the reaction Ru(acac)3* → Ru(acac)2* + acac* on Ru(0001) precovered with 0.6 acac per nm², 1.59 nm² cell, acac: acetylacetonate; RPBE//rev-vdW-DF2 (remark: the barrier may be too high, as the path starts above the reactants' lowest state; DFT didn't follow the whole path; the clean surface's value is doubtful); change in transition-state energy from the clean surface, with both energies relative to the gas: 0.39 eV